First-principles data

| Formula | System | Functional | Remark | Result |
|---|---|---|---|---|
| F in place of one Si atom 2.7 Å below the Si-terminated hexagonal MoSi2(10-11) surface | F relaxes off the site | BEEF-vdW on rescaled rev-vdW-DF2 geometries | the same calculation in rev-vdW-DF2 missed its lab check on pure metals | substitution energy (F taken from gaseous HF minus ½ H2, Si returned to solid Si) 2.93 eV; segregation energy (from the like site 4.5 Å deep, negative if this site is favored) -0.54 eV |
| P_Cu in Cu(111) (site depth 4.1 Å) | - | r²SCAN+rVV10 on rescaled rev-vdW-DF2 geometries | the same calculation in rev-vdW-DF2 missed its lab check on pure metals | substitution energy (P taken from gaseous PH3 minus 3/2 H2, Cu returned to solid Cu) -0.05 eV |
| Ni_Co in CoSi₂(111) (Si-terminated, site depth 3.8 Å) | - | BEEF-vdW on rescaled rev-vdW-DF2 geometries | the same calculation in rev-vdW-DF2 missed its lab check on pure metals; the thin clean slab is slightly more stable with its upper planes slid | substitution energy (Ni taken from ferromagnetic solid Ni, Co returned to ferromagnetic solid Co) 0.03 eV |
| Sb substituting for one Ni atom at a depth of 0.3 Å in Ni/Si-terminated NiSi(111) | axes b < a < c, Sb relaxes off the site | rev-vdW-DF2 | this method missed its lab check on pure metals | substitution energy (Sb taken from gaseous SbH3 minus 3/2 H2, Ni returned to ferromagnetic solid Ni) -0.94 eV |